{"formula": "CuInP2S6-type CuSbP2S6 monolayer", "case": "in a form with the mobile ion in the middle plane, moved towards the other metal, on the polar form's lattice", "xc": "r2SCAN+rVV10", "remark": "not checked against measurements", "E_rel (reference: polar phase) [meV per 10-atom cell]": 155.30}
{"formula": "a CuInP2S6-type monolayer of CuBiP2S6", "case": "in a form with no polar shift, on the polar form's lattice", "xc": "HSE06 on r2SCAN+rVV10 geometries", "remark": "not checked against measurements", "E_rel (reference: polar phase) [meV per 10-atom cell]": 229.77}
{"formula": "CuInP2S6-type AgLaP2Se6 monolayer", "case": "P1 structure, lowest found in a 2×1 supercell, polar-phase lattice parameters", "xc": "r2SCAN+rVV10", "remark": "not checked against measurements; only roughly relaxed, and may have returned to the polar or another known form", "E_rel (reference: polar phase) [meV per 10-atom cell]": -72, "magnitude of the vacuum-level offset between its two sides [V]": 0.13, "separation of the two outermost atomic planes [angstrom]": 4.17}